Nb<sub>2</sub>TiVSe<sub>8</sub> (C2/m, #12), +1.5% biaxial strain in the (001) plane; MACE-MPA-0 (machine-learned potential); cell volume per atom: 22 Å3/atom
In4P2AsSb (P-4m2); PBE+D4; Hill shear modulus: 25.07 GPa; polycrystalline Young's modulus (Hill): 65.30 GPa; second-order elastic constant C<sub>11</sub>: 92.31 GPa; second-order elastic constant C<sub>12</sub>: 29.61 GPa; second-order elastic constant C<sub>13</sub>: 43.79 GPa; second-order elastic constant C<sub>33</sub>: 76.74 GPa
GeScSbTe<sub>4</sub> (R3m, #160), -0.8% biaxial strain in the (0001) plane; rev-vdW-DF2; unit-cell parameter a: 4.153 Å; unit cell dimension c: 41.78 Å; ρ: 5.984 g/cm3; average nearest-neighbour interatomic distance: 2.905 Å; smallest first-neighbour distance of tellurium: 2.826 Å; distance from Te to its farthest first-shell neighbor: 3.283 Å
Al<sub>5</sub>P<sub>3</sub>As<sub>2</sub> (R3m, #160); PBE; enthalpy of formation: -0.6 eV per atom
MgZnO2 (P3m1), -3% uniaxial strain along [0001]; SevenNet-l3i5 (machine-learned potential); cell volume per atom: 12 Å3/atom
Cd<sub>2</sub>SeTe (R3m, #160), -2.4% biaxial strain in the (0001) plane; HSE06@PBE; calculated lowest direct bandgap: 0.822 eV
Cd<sub>3</sub>S<sub>2</sub>Se (P2/m, #10), -2.4% biaxial strain in the (001) plane, other dimensions held; PBEsol; near-Fermi-level density of states (DOS, window half-width ≈ 0.4 eV): 0.109 states/eV per atom; ΔE vs. the undeformed cell: 14.22 meV atom⁻¹; average in-plane stress (tensile positive): -4.811 GPa
NaAgI<sub>2</sub>O<sub>6</sub> (Pc, #7); PBEsol; m<sub>e</sub>*: 0.79 mₑ